DFT results

DFT (r2SCAN) run on Ta2RuRhGaAl (Amm2) finished: DOS near EF (about ±0.4 eV) = 0.421 states/eV per atom, Hill-averaged shear modulus GH = 66.83 GPa, Hill Young's modulus EH = 181.7 GPa, energy relative to the composition-weighted average of Ta2Rh2GaAl and Ta2Ru2GaAl in their P-6m2 forms = -15.65 meV per atom, Poisson's ratio (Hill) = 0.360, polycrystalline longitudinal elastic wave velocity vl = 5.014 km s⁻¹
DFT (PBEsol) run on LaRhP (I4_1md), Ba(La), 1 of 10 replaced finished: DOS near EF (about ±0.4 eV) = 0.585 states/eV per atom
DFT (PBEsol) run on LaNi2O4 (C2/c), Ba substituting for La, 1 in 4 (remark: doubtful: the cell isn't fully relaxed) finished: DOS near EF (about ±0.4 eV) = 0.619 states/eV per atom, spin polarisation of the electronic states near the Fermi level = -58.11 %, total spin magnetic moment of the cell = 5 μ_B, maximum spin magnetic moment on a single atom = 0.469 μ_B
r2SCAN+SOC run on Cu7Sn (Fm-3m), Bi(Sn), 1 of 4 replaced finished: DOS near EF (about ±0.4 eV) = 0.295 states/eV per atom
hybrid DFT (HSE06) run on CaLa2Si2 (P4/mbm), Ga(Si), 1 of 12 replaced finished: DOS near EF (about ±0.4 eV) = 0.391 states/eV per atom
DFT (PBEsol) run on MnGa (R-3m) finished: DOS near EF (about ±0.4 eV) = 0.915 states/eV per atom, spin polarisation of the electronic states near the Fermi level = 23.12 %, maximum spin magnetic moment on a single atom = 1.986 μ_B
DFT (r2SCAN) run on ZrNiBi (F-43m) finished: DOS near EF (about ±0.4 eV) = 0.618 states/eV per atom
r2SCAN+D3(BJ) run on V3Mo3Si2 (R32), Sb substituting for Si, 1 in 8 finished: DOS near EF (about ±0.4 eV) = 0.454 states/eV per atom
hybrid DFT (HSE06) run on La4Pt3Ni (Pmm2), Pd(Ni), 1 of 4 replaced finished: DOS near EF (about ±0.4 eV) = 0.636 states/eV per atom
DFT (PBEsol) run on GeSi6C6Sn (Cm), C(Si)⁰ (site 1 of 6), 28-atom simulation cell (remark: doubtful: it relaxed to a cell whose proportions differ from the given one's by over 8%) finished: DOS near EF (about ±0.4 eV) = 0.100 states/eV per atom
DFT (r2SCAN) run on Ti2Zr2MoC5 (R3m), V(C)⁰ (site 5 of 5), 40-atom simulation cell (remark: doubtful: the average over energy may be far from the value at the Fermi level itself, and can even change the other way) finished: DOS near EF (about ±0.4 eV) = 0.236 states/eV per atom
hybrid DFT (HSE06) run on TiNiCu4Al2 (Pmmm), Ge(Al) (next to 2 Al, 8 Cu and 2 Ti), 25% Ge-doped, +1% (010) epitaxial strain ({100} in tetragonal indexing) finished: DOS near EF (about ±0.4 eV) = 0.396 states/eV per atom
DFT (PBEsol) run on TiTaAl2 (P4/mmm) finished: DOS near EF (about ±0.4 eV) = 0.619 states/eV per atom
BEEF-vdW run on Ca2CuO3 (Immm) finished: DOS near EF (about ±0.4 eV) = 0.133 states/eV per atom
DFT (PBEsol) run on SnGe14C (P3m1) finished: DOS near EF (about ±0.4 eV) = 0.107 states/eV per atom
hybrid DFT (HSE06) run on Ba2AuSe (Cmcm) finished: DOS near EF (about ±0.4 eV) = 0.521 states/eV per atom